Formula & Symmetry & Case & Functional & Remark & ³¹P principal hyperfine coupling constant (smallest in magnitude) [MHz] & ³¹P A-tensor principal component of second-largest magnitude [MHz] & Strongest principal phosphorus-31 hyperfine coupling [MHz] \\
\hline
gallium monophosphide & - & W at the Ga position, charge +1, spin 1, about Td symmetry, nucleus: P with 1 W at 2.36 Å and 3 Ga at 2.40 Å, 2.36 Å from the atom with the most spin, mean of 4 alike & DFT-HSE06 & the isotropic part lacks core polarization & -46.5 & -46.5 & -58.9 \\
indium monophosphide & - & In antisite on the P site, charge 0, spin 1, about C3v symmetry, nucleus: P with 4 In at 2.53 to 2.56 Å, 4.34 Å from the atom with the most spin, mean of 3 alike & DFT-HSE06 & the isotropic part lacks core polarization & 5.29 & 6.46 & 22.3 \\
hafnium(IV) silicate & I4$_{1}$/amd, tetragonal & P at the Si position adjacent to Y at the Hf position, charge -1, spin 1/2, about C1 symmetry, nucleus: P with 4 O at 1.58 to 1.68 Å, part of the defect and with the most spin & DFT-HSE06 & this charge is never the stable one; the isotropic part lacks core polarization & 2703 & 2742 & 3126 \\